DFT results

Within r2SCAN, YNi₄Si (#65) (axes labelled so that a is shorter than b) (remark: not checked against measurements) is found to have an electron-phonon coupling parameter of 0.267, a λ_tr along the a axis of 0.265, a λ_tr (∥ b) of 0.279, a transport electron-phonon coupling strength λ_tr for current along c of 0.258 and a logarithmic average phonon frequency ω_log of 20.8 meV. Within ωB97M-V//ωB97X-D3(BJ), the gas-phase dissociative ionization e⁻ + c-C4F6 → C4F5 (SMILES F[C]1C(F)=C(F)C1(F)F) + F⁺ + 2 e⁻ (parent molecule: hexafluorocyclobutene) is found to have a thermochemical threshold at 0 K of 22.44 eV. the SiH₃/MoSi₂(112) adsorption system (tetragonal phase, Si-terminated, 16.9 Si/nm² preadsorbed) (A = 1.24 nm²) was studied in optB88-vdW//rev-vdW-DF2 (remark: the same calculation in rev-vdW-DF2 missed its lab check on clean surfaces; the surface itself rearranges; the layer rearranges into a lower form than its reference; the layer has a lower arrangement that the search missed), where its formation energy relative to SiH₄(g) and H₂(g) equals -0.92 eV and its shift in adsorption energy vs. the clean surface (positive if weaker) equals -0.11 eV. a layer of adsorbed NH₂ on Si-terminated HfSi(210) (lattice parameters b < c < a) (A = 1.07 nm²) was studied in rev-vdW-DF2, where its Φ at 7.5 adsorbates per nm² equals 3.11 eV, its average net Bader charge on each adsorbate at 7.5 nm^-2 equals -0.63 e, its Φ at 11.2 adsorbates per nm² equals 2.90 eV, its average net Bader charge on each adsorbate at 11.2 nm^-2 equals -0.65 e, its Φ at 15.0 adsorbates per nm² equals 3.15 eV and its average net Bader charge on each adsorbate at 15.0 nm^-2 equals -0.62 e. Within ωB97M-V//ωB97X-D3(BJ), gaseous Mo(CO)(PMe3) (name: carbonyl(trimethylphosphine)molybdenum) (remark: not checked against measurements; a ground state's spin is unsure; spin-contaminated) is found to have an EA_adiab of 0.53 eV and an anion VDE of 0.57 eV. Ge dangling-bond defect of the Ge_2O≡Ge type near the interface of GeO₂ on Ge(001) (0.9 Å into the Ge from interface 1, total charge 0, reaction: Ge• + H2O → Ge-OH + H) was studied in HISS (remark: one path at one site in one model; the released atom ends up bonded, not free; an end point may not be fully relaxed; more than one step, with one saddle converged; not checked against measurements), where its ΔE_TS vs. DB⁰ + H₂O(g) equals 2.00 eV. the Σ41 (910)[001] symmetric tilt grain boundary in fcc Al was studied in LAK + Landauer transport (remark: the same calculation in r2SCAN missed its lab check), where its specific resistance (resistance × area) equals 0.197 fΩ m², its average probability of electron reflection equals 22.0 % and its areal Landauer conductance equals 1.120 ×10¹⁵ S/m². the reaction SiI3N(CH3)2* → N(CH3)2* + SiI3* on Si-terminated TaSi2(10-12) was studied in harmonic transition-state theory on RPBE//rev-vdW-DF2 (remark: only an estimate, as no saddle converged; further bonds break past the saddle; the reactant is unbound in this method, so this means little), where its log₁₀ of the forward rate constant k_f (s⁻¹) at 200 °C equals 9.8, its log₁₀ of the forward rate constant k_f (s⁻¹) at 300 °C equals 10.2 and its log₁₀ of the forward rate constant k_f (s⁻¹) at 400 °C equals 10.5. an adlayer of NH2 on N-terminated ε-TaN(10-11) (1.12 nm² cell) was studied in RPBE//rev-vdW-DF2 (remark: not checked against measurements; the surface itself rearranges), where its average formation energy per adsorbed species at 11.6 per square nanometre, relative to NH₃ and H₂ in the gas phase equals -0.22 eV. Within ωB97X-D3(BJ), gaseous AlMe2(nBu) (name: butyldimethylaluminium) is found to have a charge on the Al atom from Hirshfeld population analysis (HPA) of 0.52 e, a Hirshfeld group charge of each methyl ligand of -0.21 e and a Hirshfeld charge on the butyl ligand of -0.10 e. Within r2SCAN, a Zn atom (bonded to 4 O; 2.72 Å from the defect) at an O vacancy holding one H (charge -1; as H on metal; the missing O was bonded to 1 In, 1 Ga and 1 Zn; nearest metals Zn at 1.5 Å, Ga at 1.9 Å, In at 2.2 Å, Zn at 2.7 Å and In at 3.1 Å) in low-density amorphous InGaZnO₄ (5.24 g/cm³) (remark: such values missed their lab check; a learned potential made the glass; metals trap two of the electrons, and in HSE06 such forms are almost never as stable as charge +1) is found to have a ⁶⁷Zn C_Q of 20.3 MHz and an electric field gradient asymmetry parameter of 0.67. A C atom (in C4H12NSi; bonded to 3 H and C; one of 2 alike) of reacted SiH3(NEt2) (split into C4H12NSi (on Al and O) and H (on Al)) on bare α-Al2O3(0001) (coverage 0.73 per nm²) was studied in r2SCAN on r2SCAN+rVV10 geometries (remark: other products may be lower), where its initial-state Bader charge of C (no core hole) equals 0.02 e, its C Bader charge (core-hole state, incl. hole charge) equals -1.11 e, its Bader electron gain ΔN of the adsorbate in response to core ionization (overestimates the transferred charge) equals 0.09 and its initial-state C 1s CLS range over like atoms (max − min) equals 0.23 eV. An In atom (bonded to 6 O; 3.97 Å from the defect) at interstitial H (charge -1; as H on metal; nearest metals In at 1.9 Å, In at 2.0 Å, In at 2.7 Å, In at 2.9 Å and In at 3.4 Å) in a-In-Zn-O (cation ratio In:Zn = 5:1) was studied in HSE06 on r2SCAN geometries (remark: such values missed their lab check, which had only other elements; a learned potential made the glass; usually not the lowest form at this charge; includes a lasting rearrangement of the glass), where its ¹¹⁵In nuclear quadrupole coupling constant (C_Q) equals -120 MHz. an O vacancy near the interface of the (001) face of monoclinic ZrO₂ on amorphous SiO₂ (m-ZrO₂, 5.9 Å from interface 1, 3×Zr coordination) was studied in r2SCAN (remark: one site in one model; the same calculation in HSE06 missed its lab check), where its effective correlation energy U (negative for negative-U behavior), charge state +1 equals 0.53 eV, its effective correlation energy U (negative for negative-U behavior), charge state 0 equals 0.87 eV and its effective correlation energy U (negative for negative-U behavior), charge state -1 equals 0.19 eV. Within optB88-vdW//rev-vdW-DF2, SiIOH(a) → OH(a) + SiI(a) on the (110) face of CsCl-prototype RuSi terminated by both Ru and Si (remark: the same calculation in rev-vdW-DF2 missed its lab check; the saddle has no imaginary mode on a rigid slab) is found to have an E_a from the adsorbed reactant of 0.93 eV. Within transition-state theory on optB88-vdW//r2SCAN+rVV10, the reaction [C4H10N]* + MoO2Cl2 → Cl* + [C4H10N]MoO2Cl* at a full inhibitor layer of butylamine (bound by BuNH2 → C4H10N* + ½ H2; 5.6 per nm²) on pristine TiN(100) (at a gas pressure of 10 Pa, in a 1.78 nm² simulation cell) (remark: not checked against measurements; from a constrained structure, not a true saddle; the top may be a constrained point on the way into the layer; with estimated vibrations) is found to have a log10(r_net / s⁻¹) per site at 250 °C, competing reactions neglected of 0.4, a log10(r_net / s⁻¹) per site at 400 °C, competing reactions neglected of 0.2 and a log10(r_net / s⁻¹) per site at 550 °C, competing reactions neglected of 0.1. the aqueous species Co(SO₄)(OH)(H₂O)₄⁻ (octahedral, quartet, ligand bound by 1 sulfuryl O; ligand, in any protonation state: sulfate) was studied in ωB97M-V/SMD//B3LYP-D4 with no outer waters, where its IAO-derived charge on the cobalt atom equals 1.39 e, its IAO fragment charge of the SO₄ ligand equals -1.71 e, its IAO group charge averaged over the water ligands equals 0.03 e, its IAO charge on the hydroxide ligand equals -0.79 e, its IAO partial charge of the most positively charged hydrogen atom equals 0.426 e and its Co spin population equals 2.77. Within PBEsol on r2SCAN+rVV10 geometries, a free-standing (100) film of 6 cation layers cut from body-centred tetragonal (P42/mnm) GaN (hkl for a 5.5 × 5.5 × 3.2 Å cell, 2×1 in-plane cell, +2 H₂O per face per 35 Å²) (remark: the same calculation in r2SCAN+rVV10 missed its lab check) is found to have a surface formation energy (mean of both faces, relative to the crystal and free H2O at 0 K) of -0.47 J m-2 and an energy of adsorption on the initially bare film, per H₂O (negative when energetically favoured) of -1.830 eV. The etch step (*O)3Si(CH3) + HF(g) + H2O(g) → (*O)2SiF(CH3) + *OH + H2O(g) (HF breaking the Si-O back bond, with H2O as the proton's relay) on a-SiO₂ with 4.1 Si-CH₃ groups/nm² (initial d(Si-O) = 1.61, 1.64, 1.66 Å and d(Si-C) = 1.84 Å at the reacting Si, 1.66 Å bond broken, cell area 1.45 nm²) was studied in transition-state theory on HSE06-D3(BJ)//r2SCAN+rVV10 (remark: r2SCAN+rVV10 missed its lab check on barriers; may include the release of crowding strain; one patch of a glass that a learned potential made; one site of one small amorphous model), where its base-10 logarithm of the first-order rate constant in s⁻¹ for reaction of the adsorbed reactant at 25 °C equals -8.3, its base-10 logarithm of the first-order rate constant in s⁻¹ for reaction of the adsorbed reactant at 250 °C equals -0.4 and its base-10 logarithm of the first-order rate constant in s⁻¹ for reaction of the adsorbed reactant at 600 °C equals 3.8. Substitutional fluorine on the nitrogen site in wurtzite InN was studied in HSE06, where its shortest F–In separation, defect charge +2 equals 2.41 angstrom and its Δr(F) from the lattice site, q = +2 equals 0.01 angstrom. Substitutional phosphorus on the indium site in In₃AlAs₄ (#215) (ordered phase of the alloy) was studied in DD-RSH-CAM (remark: spin-orbit coupling matters here, and is left out), where its (2+/1+) charge transition level above the VBM equals 0.71 eV, its (2+/1+) charge transition level below the CBM equals 0.45 eV, its (1+/0) charge transition level above the VBM equals 0.96 eV and its donor ionization energy (1+/0) equals 0.19 eV. the gas-phase abstraction reaction of AlH(CH₃)₂ with OH to give Al(CH₃)₂ and H₂O was studied in transition-state theory with Eckart tunneling on CCSD(T)//ωB97X-D3(BJ) (remark: this method's rates of abstraction were about tenfold off measurements; in ωB97M-V at 300 °C it's limited by collisions, so only an upper bound; overstated, as the saddle lies below the reactants), where its common logarithm of the high-pressure limiting rate coefficient in cm³ molecule⁻¹ s⁻¹ at 100 °C equals -9.2, its common logarithm of the high-pressure limiting rate coefficient in cm³ molecule⁻¹ s⁻¹ at 200 °C equals -9.2, its common logarithm of the high-pressure limiting rate coefficient in cm³ molecule⁻¹ s⁻¹ at 300 °C equals -9.1 and its common logarithm of the high-pressure limiting rate coefficient in cm³ molecule⁻¹ s⁻¹ at 400 °C equals -9.1. the gas-phase reaction AsMe2(vinyl) → AsMe2 + vinyl was studied in r2SCAN-D4//PBE0-D3(BJ) (remark: not checked against measurements), where its bond dissociation enthalpy at 298 K equals 284.1 kJ mol⁻¹. Within a collision-limit estimate on ωB97M-V//PBE0-D3(BJ), the gas-phase reaction BHF2 → BHF + F (remark: not checked against measurements) is found to have a log10 of the upper limit to the high-pressure-limit rate constant (s⁻¹) at 200 °C of -62.3, a log10 of the upper limit to the high-pressure-limit rate constant (s⁻¹) at 300 °C of -48.4 and a log10 of the upper limit to the high-pressure-limit rate constant (s⁻¹) at 400 °C of -38.6.